time-dependent LDA run on β-LuAlB₄ finished: main peak of electron energy loss by TDDFT = 21.2 eV
time-dependent r²SCAN run on HfIr₃B [Pm3̄m, No. 221] finished: main peak of electron energy loss by TDDFT = 26.2 eV
time-dependent LDA run on RhB [P63/mmc] finished: main peak of electron energy loss by TDDFT = 28.8 eV
time-dependent r²SCAN run on ReOs [Pmma, No. 51] finished: main peak of electron energy loss by TDDFT = 29.9 eV
time-dependent LDA run on Li₂PoCl₆ [P3̄1m, No. 162] finished: main peak of electron energy loss by TDDFT = 19.8 eV
time-dependent LDA run on Cs₂BeMnCl₆ [Fm3̄m, No. 225] finished: main peak of electron energy loss by TDDFT = 22.9 eV
time-dependent LDA run on LiNbO3-type MgSiO₃ finished: main peak of electron energy loss by TDDFT = 26.0 eV
time-dependent LDA run on Ba₂MgCl₆ [Fm3̄m, No. 225] finished: main peak of electron energy loss by TDDFT = 23.6 eV
time-dependent LDA run on LiMg2AlO4 [Cmmm] finished: main peak of electron energy loss by TDDFT = 23.4 eV
time-dependent LDA run on Na₂Sr₂N [P3̄m1, No. 164] finished: main peak of electron energy loss by TDDFT = 6 eV
time-dependent LDA run on Os2Rh [P63/mmc] finished: main peak of electron energy loss by TDDFT = 31.9 eV
time-dependent LDA run on Li₃AlCl₆ [R3, No. 146] finished: main peak of electron energy loss by TDDFT = 19.2 eV
time-dependent LDA run on Cs₂NaVCl₆ [Fm3̄m, No. 225] finished: main peak of electron energy loss by TDDFT = 22.2 eV
time-dependent LDA run on LiAsCl₆ [R3̄, No. 148] finished: main peak of electron energy loss by TDDFT = 22.4 eV
time-dependent LDA run on NbRhSi [Pnma] finished: main peak of electron energy loss by TDDFT = 22.4 eV
time-dependent LDA run on ThB₂C [R3̄m, No. 166] finished: main peak of electron energy loss by TDDFT = 30.9 eV
time-dependent LDA run on MgAl₂SiO₆ [R3, No. 146] finished: main peak of electron energy loss by TDDFT = 24.8 eV
time-dependent LDA run on Li₂SeCl₆ [P1, No. 1] finished: main peak of electron energy loss by TDDFT = 21.0 eV
time-dependent r²SCAN run on Os4B4H [P-3m1] finished: main peak of electron energy loss by TDDFT = 29.3 eV
time-dependent LDA run on Li₂NpS₃ [Cmmm, No. 65] finished: main peak of electron energy loss by TDDFT = 17.2 eV
time-dependent LDA run on Li₄EuP₂ [R3̄m, No. 166] finished: main peak of electron energy loss by TDDFT = 14.6 eV
time-dependent r²SCAN run on Re₂PtC [P6̄m2, No. 187] finished: main peak of electron energy loss by TDDFT = 30.4 eV
time-dependent LDA run on Sr₃SnN [Pm3̄m, No. 221] finished: main peak of electron energy loss by TDDFT = 12.3 eV
time-dependent LDA run on HfW₂N [P4/nmm, No. 129] finished: main peak of electron energy loss by TDDFT = 24.8 eV
time-dependent LDA run on Os₂BeAl [Fm3̄m, No. 225] finished: main peak of electron energy loss by TDDFT = 24.7 eV
time-dependent LDA run on PuCl₄ [I4₁/amd, No. 141] finished: main peak of electron energy loss by TDDFT = 21.9 eV
time-dependent r²SCAN run on TcOs₂ [P6₃/mmc, No. 194] finished: main peak of electron energy loss by TDDFT = 30.3 eV
time-dependent r²SCAN run on LiCl [P42/mnm] finished: main peak of electron energy loss by TDDFT = 18.9 eV
time-dependent LDA run on W₉Al₂Si [P4₂/mmc, No. 131] finished: main peak of electron energy loss by TDDFT = 23.7 eV
time-dependent LDA run on TaBeB [P6̄m2, No. 187] finished: main peak of electron energy loss by TDDFT = 23.2 eV
time-dependent LDA run on ZrRu₂ [P6₃/mmc, No. 194] finished: main peak of electron energy loss by TDDFT = 22.8 eV
time-dependent LDA run on RbH₄Cl₅ [I4̄, No. 82] finished: main peak of electron energy loss by TDDFT = 21.5 eV